CoTcO4Cl [P-1]; r2SCAN+U+rVV10; effective DOS N$_{v}$ (T = 300 K): 3.3e+20 cm⁻³; valence-band separation E$_{v1}$ − E$_{v2}$ within the VBM spin channel: 0.47 eV; magnitude of the VBM offset between spin channels: 0.24 eV
monoclinic CuO$_{7}$P$_{2}$Pd [#15]; r2SCAN meta-GGA; effective DOS N$_{v}$ (T = 300 K): 2e+20 cm⁻³; valence-band separation E$_{v1}$ − E$_{v2}$ within the VBM spin channel: 0.01 eV; magnitude of the VBM offset between spin channels: 0.05 eV
KMn(SO4)2 [P-1, #2]; r2SCAN+U; effective DOS N$_{v}$ (T = 300 K): 1.4e+20 cm⁻³; valence-band separation E$_{v1}$ − E$_{v2}$ within the VBM spin channel: 0.61 eV; magnitude of the VBM offset between spin channels: 0.64 eV
monoclinic manganese indium vanadium fluoride MnInVF$_{6}$ [#5]; r2SCAN+U; effective DOS N$_{v}$ (T = 300 K): 1.9e+20 cm⁻³; valence-band separation E$_{v1}$ − E$_{v2}$ within the VBM spin channel: 0.14 eV; magnitude of the VBM offset between spin channels: 0.75 eV
rhombohedral rubidium cobalt neptunium oxide Rb$_{2}$CoNp$_{3}$O$_{12}$ [#166]; r2SCAN meta-GGA; effective DOS N$_{v}$ (T = 300 K): 2.3e+21 cm⁻³; valence-band separation E$_{v1}$ − E$_{v2}$ within the VBM spin channel: 0.00 eV; magnitude of the VBM offset between spin channels: 0.01 eV
RbTl2MnBr6 [P1]; r2SCAN+U+rVV10; effective DOS N$_{v}$ (T = 300 K): 5.8e+19 cm⁻³; valence-band separation E$_{v1}$ − E$_{v2}$ within the VBM spin channel: 0.07 eV; magnitude of the VBM offset between spin channels: 0.07 eV
Li4RhO4 [P-1]; r2SCAN meta-GGA; effective DOS N$_{v}$ (T = 300 K): 3.1e+20 cm⁻³; valence-band separation E$_{v1}$ − E$_{v2}$ within the VBM spin channel: 0.31 eV; magnitude of the VBM offset between spin channels: 0.28 eV
monoclinic calcium zirconium vanadium oxide CaZrV$_{2}$O$_{7}$ [#5]; r2SCAN+U; effective DOS N$_{v}$ (T = 300 K): 1.6e+20 cm⁻³; valence-band separation E$_{v1}$ − E$_{v2}$ within the VBM spin channel: 0.10 eV; magnitude of the VBM offset between spin channels: 2.40 eV